First-principles data

At the r2SCAN level, Ca2CoIr3Ga4 (P-4m2) shows a Bader volume averaged over Ca sites of 13.3 Å^3, a Bader volume averaged over Co sites of 15.4 Å^3, a Bader volume averaged over Ir sites of 26.2 Å^3 and a Bader volume averaged over Ga sites of 14.7 Å^3.
At the r2SCAN+rVV10 level, C20H23N3O7 (P1) shows a Bader volume averaged over C sites of 8.8 Å^3, a Bader volume averaged over H sites of 5.2 Å^3, a Bader volume averaged over O sites of 17.2 Å^3 and a Bader volume averaged over N sites of 13.7 Å^3.
According to r2SCAN+rVV10, PH2F3 (Cmc2_1) has a Bader volume averaged over P sites of 4.1 Å^3, a Bader volume averaged over H sites of 8.2 Å^3 and a Bader volume averaged over F sites of 14.8 Å^3.
According to r2SCAN, Sr4Si2O7F2 (P21/c) has a Bader volume averaged over Sr sites of 17.2 Å^3, a Bader volume averaged over Si sites of 2.9 Å^3, a Bader volume averaged over O sites of 18.4 Å^3 and a Bader volume averaged over F sites of 15.3 Å^3.
According to r2SCAN, EuAg2Zn3 (P6/mmm) has a Bader volume averaged over Eu sites of 20.5 Å^3, a Bader volume averaged over Ag sites of 20.2 Å^3 and a Bader volume averaged over Zn sites of 17.6 Å^3.
At the r2SCAN level, strontium monofluorophosphate (SrPO3F) (P2_1/c) shows a Bader volume averaged over Sr sites of 16.5 Å^3, a Bader volume averaged over P sites of 2.8 Å^3, a Bader volume averaged over O sites of 16.2 Å^3 and a Bader volume averaged over F sites of 13.7 Å^3.
At the r2SCAN level, Y2Ni9In (Cmmm) shows a Bader volume averaged over Y sites of 14.6 Å^3, a Bader volume averaged over Ni sites of 13.6 Å^3 and a Bader volume averaged over In sites of 18.0 Å^3.
At the r2SCAN+U level, RbNa7Co2O6 (C2/m) shows a Bader volume averaged over Rb sites of 27.1 Å^3, a Bader volume averaged over Na sites of 9.3 Å^3, a Bader volume averaged over Co sites of 17.7 Å^3 and a Bader volume averaged over O sites of 20.2 Å^3.
According to r2SCAN, SrAl2(P2O7)2 (P-1) has a Bader volume averaged over Sr sites of 17.8 Å^3, a Bader volume averaged over Al sites of 3.2 Å^3, a Bader volume averaged over P sites of 2.7 Å^3 and a Bader volume averaged over O sites of 14.6 Å^3.
According to r2SCAN, TiVCr (I4mm) has a Bader volume averaged over Ti sites of 12.3 Å^3, a Bader volume averaged over V sites of 14.4 Å^3 and a Bader volume averaged over Cr sites of 16.7 Å^3.
At the r2SCAN level, Ag3(AsF6)Cl2 (C2/m) shows a Bader volume averaged over Ag sites of 21.6 Å^3, a Bader volume averaged over As sites of 5.0 Å^3, a Bader volume averaged over Cl sites of 27.3 Å^3 and a Bader volume averaged over F sites of 13.8 Å^3.
At the r2SCAN+rVV10 level, ordered Hf0.75Zr0.25Bi (Pmmn) shows a Bader volume averaged over Hf sites of 18.6 Å^3, a Bader volume averaged over Zr sites of 17.7 Å^3 and a Bader volume averaged over Bi sites of 32.9 Å^3.
According to r2SCAN+U+rVV10, RbSrMnBr5 (C2/c) has a Bader volume averaged over Rb sites of 30.4 Å^3, a Bader volume averaged over Sr sites of 19.6 Å^3, a Bader volume averaged over Mn sites of 15.3 Å^3 and a Bader volume averaged over Br sites of 45.1 Å^3.
At the r2SCAN level, BaMg5Au3 (Cmcm) shows a Bader volume averaged over Ba sites of 30.3 Å^3, a Bader volume averaged over Mg sites of 8.0 Å^3 and a Bader volume averaged over Au sites of 47.7 Å^3.
At the r2SCAN+rVV10 level, BaRhAuSb2 (P4/nmm) shows a Bader volume averaged over Ba sites of 25.2 Å^3, a Bader volume averaged over Rh sites of 21.9 Å^3, a Bader volume averaged over Au sites of 24.7 Å^3 and a Bader volume averaged over Sb sites of 24.8 Å^3.
According to r2SCAN, ScCo3Si2 (P6/mmm) has a Bader volume averaged over Sc sites of 10.7 Å^3, a Bader volume averaged over Co sites of 13.6 Å^3 and a Bader volume averaged over Si sites of 12.0 Å^3.